DFT results

wurtzite AlN, hafnium–titanium complex (Hf_Al–Ti_Al) by HSE06 → transition level above valence band (+2/+1) 2.84 eV, transition level below conduction band (+2/+1) 2.75 eV, transition level above valence band (+1/0) 4.15 eV, transition level below conduction band (+1/0) 1.45 eV, transition level above valence band (0/-1) 5.04 eV, transition level below conduction band (0/-1) 0.56 eV
antifluorite Na2Se [No. 225], sodium self-interstitial by HSE06 → transition level above valence band (+1/0) 2.96 eV, transition level below conduction band (+1/0) 0.09 eV
AgScP2Se6 [P-31c], Sc vacancy by r²SCAN+rVV10 with HSE06 band edges (remark: further charges may be stable) → unpaired electrons (charge 0) 3, unpaired electrons (charge -1) 2, unpaired electrons (charge -2) 1, unpaired electrons (charge -3) 0.00
Pb2(BO3)Br [No. 150], oxygen self-interstitial by r²SCAN with HSE06 band edges (remark: further charges may be stable) → unpaired electrons (charge 0) 0.00, unpaired electrons (charge -1) 1, unpaired electrons (charge -2) 0.00
trigonal Te(10-10) slab [No. 152], terminated by Te over Te and Te, from the bulk band edges by HSE06 → ionization potential 4.87 eV [lab value: Te (P3121): ionisation energy = 4.9 eV (photoemission threshold)]
K2PaF7 [C2/c], (10-1) surface, ending in F over K by r²SCAN → tensile surface stress averaged over directions 0.0 N/m
alpha-BaZn2As2 [No. 62], zinc self-interstitial by r²SCAN with HSE06 band edges (remark: further charges may be stable) → transition level above valence band (+2/+1) 0.48 eV, transition level below conduction band (+2/+1) 0.30 eV
AgCd2InSe4 [I-42m], (001) surface, ending in half a plane of Cd over 2 Se, from the bulk band edges by r²SCAN+rVV10 → ionization potential 5.45 eV
Y6Ag5Au(010) slab [No. 65], terminated by Ag over Y2Ag by r²SCAN → work function 3.36 eV
Na14Mg2Te9 [P-3], Co on Mg's site by r²SCAN+rVV10 with HSE06 band edges → transition level above valence band (+1/0) 0.36 eV, transition level below conduction band (+1/0) 2.67 eV, transition level above valence band (0/-1) 2.56 eV, transition level below conduction band (0/-1) 0.46 eV
Ca4P6O19 [P-1], Na on Ca's site, site 2i at 0.19 0.01 0.63, in the growth that favours it most by r²SCAN with HSE06 band edges (remark: further charges may be stable) → formation energy with Fermi level in mid gap -0.69 eV
SrRh2As2 [I4/mmm], neutral Rh vacancy, Rh-rich by r²SCAN → formation energy 1.03 eV
TaI2Cl2 [No. 71], interstitial hydrogen by r²SCAN+rVV10 with HSE06 band edges → unpaired electrons (charge +1) 0.00, unpaired electrons (charge 0) 1
anti-bixbyite Mg3P2, lithium substituting for magnesium, defect formation energy minimized over growth conditions by r²SCAN with HSE06 band edges (remark: further charges may be stable) → formation energy with Fermi level in mid gap 0.77 eV
Li3BS3 [No. 62], missing lithium atom, Wyckoff position 8d at (0.17, 0.51, 0.6) by HSE06 (remark: further charges may be stable) → transition level above valence band (0/-1) 0.74 eV, transition level below conduction band (0/-1) 3.39 eV
Sc3Mg2 [P4/mmm], (100) surface, ending in ScMg (out of ScMg4) over 5 Sc by r²SCAN → work function 3.26 eV